DFT results

Within transition-state theory on optB88-vdW//r²SCAN+rVV10, (cyclopentadienyl)trimethoxohafnium adsorbed on a full inhibitor layer of acetylacetone (enol) (bound by Hacac + NH2* → C5H7O2* + NH3; 3.4 per nm²) on a-Si3N4 with an areal density of 4.3 per nm² for NH2 and 4.3 per nm² for NH (1.16 nm² cell, gas at 10 Pa) (remark: not checked against measurements; one patch of a glass that a learned potential made; the slab has a lower form; with estimated vibrations) is found to have a common logarithm of the fraction of sites occupied by the intact molecule at equilibrium at 250 °C, disregarding reactions of -4.7.

the reaction MoH2Cp2* + H* → MoHCp2* + H2* on Mo(110) was studied in harmonic transition-state theory on r²SCAN+rVV10//rev-vdW-DF2 (remark: the same calculation in rev-vdW-DF2 missed its lab check on barriers; only an estimate, as no saddle converged), where its log10(kf/s⁻¹) at 200 °C, per site at unit coverages equals -4.0, its log10(kf/s⁻¹) at 300 °C, per site at unit coverages equals -0.6, its log10(kf/s⁻¹) at 400 °C, per site at unit coverages equals 1.8 and its log10 of the reverse rate constant in s⁻¹ at 300 °C, per site at unit coverages equals -9.8.

Within RPBE + transition-state theory with r²SCAN vibrations, Os2Al3 intermetallic in No. 139 (0.2 at.% excess Os) (remark: the same calculation in r2SCAN missed its lab check on diffusion in compounds; a lower path may exist; uses lower magnetic states in which it wasn't relaxed) is found to have an Arrhenius activation energy of the c-axis mass-transport diffusion coefficient of Os (not the tracer coefficient) at 300 °C of 3.76 eV, a log10 of the mass-transport (non-tracer) diffusion coefficient of Os along the c axis in cm²/s at 100 °C of -52.9, a log10 of the mass-transport (non-tracer) diffusion coefficient of Os along the c axis in cm²/s at 300 °C of -35.2 and a log10 of the mass-transport (non-tracer) diffusion coefficient of Os along the c axis in cm²/s at 400 °C of -30.2.

Within DFT (r2SCAN), copper interstitial in amorphous Nb2O5 (charge +2, mean over cells) (remark: not checked against measurements; a learned potential made the glass) is found to have an Em (10 Å, from lowest-energy site) of 1.29 eV.

An O atom (bonded to 2 In, 1 Ga and 1 Zn; 3.49 Å from the defect) at interstitial H (charge -1; as a hydroxyl; nearest metals Ga at 2.5 Å, In at 2.6 Å, Zn at 2.8 Å, Zn at 2.9 Å and In at 3.1 Å) in am-InGaZnO4 was studied in DFT (r2SCAN) (remark: such values missed their lab check; a learned potential made the glass; it may ionize in a larger cell; metals trap two of the electrons, and in HSE06 such forms are almost never as stable as charge +1), where its nuclear quadrupole coupling constant C_Q of ¹⁷O equals -2.11 MHz and its quadrupole asymmetry parameter η equals 0.01.

cyclo[C(CH)CHCHCHCH] adsorbed on the Ni-terminated (100) surface of δ-Ni2Si (lattice axes b < a < c) was studied in rev-vdW-DF2, where its Bader net charge Q_ads equals -0.97 e, its work function change upon adsorption at one adsorbate per 1.05 nm² equals -0.48 eV and its upper end of the adsorbate's harmonic vibrational spectrum equals 3130 1/cm.

Within r²SCAN-D4/SMD//B3LYP-D4 with no outer waters, the aqueous equilibrium [Co(H2O)6]²⁺ + NCS⁻ ⇌ [Co(NCS)(H2O)5]⁺ + H2O (ligand, in any protonation state: thiocyanate) (remark: the same calculation in ωB97M-V/SMD missed its lab check; the method's mean absolute error on like measurements is 8.8 log units) is found to have a log stability constant (log₁₀ K) at 25 °C of 7.0.

an O vacancy near the interface of nitrided SiO2 on the polar faces of 4H-SiC (0.9 Å into the amorphous SiO2 from interface 1, the Si face, (0001), of 4H-SiC against nitrided SiO2, at a site bonded to 2 Si) was studied in hybrid DFT (HSE06) (remark: one site in one model), where its total spin moment in charge state +2 equals 0.00 μB and its d_min(Si–Si) across the vacancy, q = +2 equals 3.66 Å.

Within ωB97X-D3(BJ), gaseous Mn(MeCp)(CO)3⁺ (doublet, cation of: tricarbonyl(methylcyclopentadienyl)manganese) is found to have a center-to-ligand d_min(Mn–C) of 1.889 Å, a largest Mn–C separation between centre and ligand of 2.202 Å, a minimum C-Mn-C angle of 89 °, a largest ∠C–Mn–C of 102 °, a smallest C-Mn-MeCp angle of 120 degrees and a largest C-Mn-MeCp angle of 124 degrees.

an SnS-type monolayer of GeS (at -2% strain along the zigzag axis with the other axis held, relaxed from a polar start) was studied in DFT-LDA (remark: not checked against measurements), where its valence band edge referenced to the upper vacuum level equals -4.488 eV and its E_CBM − E_vac (top side) equals -3.572 eV.

the gas-phase reaction HfF4(NMe3) → HfF4 + NMe3 was studied in a collision-limit estimate on ωB97M(2)//PBE0-D3(BJ) (remark: not checked against measurements), where its log10 k∞ (s⁻¹), upper bound, 200 °C equals 4.9, its log10 k∞ (s⁻¹), upper bound, 300 °C equals 7.2 and its log10 k∞ (s⁻¹), upper bound, 400 °C equals 8.8.

Within HSE06 on r²SCAN+rVV10 geometries, a free-standing HfO2 slab (parent phase: tetragonal P42/nmc, orientation: (110), cation layers: 4) (indexed on a 3.6 × 3.6 × 5.2 Å cell, with 2 H2O taken up on each face per 26 Å² cell) (remark: this method missed its lab check; sensitive to the arrangement of H; the k-mesh can miss a band edge) is found to have an ionisation energy from the bulk band edge (mean of both faces) of 6.53 eV.

Within r²SCAN+rVV10, the band of the Si-O stretch of OH bonded to Si (mixed with the bend of OH bonded to Si; motion of the slab's own bonds; 4 modes per cell) at the reacting site before the step O-H* + Hf(NEtMe)4 → O-Hf(NEtMe)3* + HNEtMe on α-cristobalite SiO2(101) with 4.9 single silanols per nm² (1.6 nm² cell) is found to have an average bond length for the stretching mode of 1.630 Å, an interatomic force constant along the bond axis, from the Cartesian Hessian of 26.4 eV/Å² and a band composition (share of the assigned motion) of 50 %.

Within optB88-vdW//rev-vdW-DF2, the decomposition of adsorbed Mo(NH2)(CO)3 to adsorbed Mo(CO)3 and NH2 over the Mo/N-terminated (001) surface of β-Mo2N (remark: the same calculation in rev-vdW-DF2 missed its lab check) is found to have an ETS − EIS, with the adsorbed reactant as initial state of 0.71 eV.

Within LAK on r²SCAN geometries, a Ga atom (bonded to 4 O; 3.13 Å from the defect) at an O vacancy holding one H (charge +1; as H on metal; the missing O was bonded to 1 In and 2 Ga; nearest metals Ga at 1.7 Å, In at 2.0 Å, Ga at 2.8 Å, Ga at 2.9 Å and Ga at 3.3 Å) in amorphous multicomponent oxide with In, Ga and Zn cations in a mole ratio of 2:3:1 (remark: such values missed their lab check; a learned potential made the glass) is found to have a ⁷¹Ga quadrupolar coupling constant C_Q of -22.4 MHz.

The reaction Si-CH3 + H2S → Si-SH + CH4 of one molecule with one Si-CH3 bond in organosilicate glass (SiCOH) with two methyl groups to three Si (modelled as Si27C18O45H54) (at one 1.84 Å bond picked for a low transition state, with the attacked Si bonded to 3 O and 1 C, and the leaving C to 3 H and 1 Si at angles of 109°, 112° and 112° to the bond) was studied in transition-state theory on r²SCAN+rVV10 (remark: not checked against measurements; the glass is a bond-switching model; may be several orders of magnitude too high; no tunnelling or back reaction), where its log10 of the first-order rate constant in s⁻¹ at 25 °C for a molecule adjacent to the bond equals -26.0 and its log₁₀ of the pseudo-first-order rate constant per bond in s⁻¹, in equilibrium with gas at 1 bar and 25 °C equals -29.5.